DFT results

crystal, case, functional, remark, result
(110) surface of germanium with every outermost atom terminated by a single fluorine atom, "etch step (*Ge)(*GeF)2GeF + HF(g) → (*GeF)2GeF2 + *GeH (HF breaking the Ge-Ge back bond), 1.36 nm² surface cell", transition-state theory on HSE06-D3(BJ)//r2SCAN+rVV10, r2SCAN+rVV10 missed its lab check on barriers, decadic logarithm of the barrier-crossing frequency per vacant site in s⁻¹ from the gas at 1 Torr and 25 °C -17.3; decadic logarithm of the barrier-crossing frequency per vacant site in s⁻¹ from the gas at 1 Torr and 250 °C -8.5; decadic logarithm of the barrier-crossing frequency per vacant site in s⁻¹ from the gas at 1 Torr and 600 °C -3.7; log10 of the rate constant in s⁻¹ for passage from the adsorbed state through the TS at 25 °C -11.5; log10 of the rate constant in s⁻¹ for passage from the adsorbed state through the TS at 250 °C -1.0
α-cristobalite SiO2(101) with a single-silanol surface concentration of 4.9 × 10¹⁴ cm⁻², "reaction O-SiHCl2* + NH3 → O-SiCl2(NH2)* + H2 (co-reactant's ligand exchange; following O-H* + SiHCl3 → O-SiHCl2* + HCl; the grafted Si is bonded to one O of the surface), 1.63 nm² supercell", transition-state theory on HSE06-D3(BJ)//r2SCAN+rVV10 with a ωB97M-V cluster correction, r2SCAN+rVV10 missed its lab check on barriers, log10 of the number of barrier crossings per second per free site from the gas at 1 Torr and 100 °C -11.8; log10 of the number of barrier crossings per second per free site from the gas at 1 Torr and 200 °C -9.1; log10 of the number of barrier crossings per second per free site from the gas at 1 Torr and 300 °C -7.4; log10 of the number of barrier crossings per second per free site from the gas at 1 Torr and 400 °C -6.1; lg(k/s⁻¹) for passage over the barrier from the adsorbed state at 100 °C -8.4; lg(k/s⁻¹) for passage over the barrier from the adsorbed state at 200 °C -4.1
otherwise chlorine-terminated Si(001)-2×1 surface, "reaction Si2Cl6(g) → Si2Cl5* + Cl* (dissociative adsorption) at the two atoms of one dimer (bare Si and bare Si), 2.36 nm² supercell", transition-state theory on r2SCAN+rVV10, this method missed its lab check on barriers, log10 of the number of barrier crossings per second per free site from the gas at 1 Torr and 400 °C 0.4; log10 of the number of barrier crossings per second per free site from the gas at 1 Torr and 600 °C 0.4; log10 of the number of barrier crossings per second per free site from the gas at 1 Torr and 800 °C 0.4; log10 of the number of barrier crossings per second per free site from the gas at 1 Torr and 1000 °C 0.5; lg(k/s⁻¹) for passage over the barrier from the adsorbed state at 400 °C 8.2; lg(k/s⁻¹) for passage over the barrier from the adsorbed state at 600 °C 9.1
amorphous Si3N4 slab bearing 4.3 NH2 and 4.3 NH per square nanometer of surface, "etch step (*N)SiF3 + HF(g) → *NH + SiF4(g) (HF breaking the last Si-N back bond, with a neighbouring group of the surface as the proton's relay; once the site has reacted with 2 HF), at the Si atom initially coordinated to three F at 1.57, 1.58 and 1.59 Å and one N at 1.68 Å, breaking the 1.68 Å bond, 1.16 nm² supercell", transition-state theory on HSE06-D3(BJ)//r2SCAN+rVV10, "r2SCAN+rVV10 missed its lab check on barriers; a higher saddle may lie on the way; its edge-sharing tetrahedra may be unusually reactive; one patch of a glass that a learned potential made; one site of one small amorphous model; the reference surface relaxed to a lower form; the surface is metastable, as it has a lower form", decadic logarithm of the barrier-crossing frequency per vacant site in s⁻¹ from the gas at 1 Torr and 250 °C 3.5; decadic logarithm of the barrier-crossing frequency per vacant site in s⁻¹ from the gas at 1 Torr and 600 °C 2.7; log10 of the rate constant in s⁻¹ for passage from the adsorbed state through the TS at 25 °C 2.4; log10 of the rate constant in s⁻¹ for passage from the adsorbed state through the TS at 250 °C 6.4; log10 of the rate constant in s⁻¹ for passage from the adsorbed state through the TS at 600 °C 8.5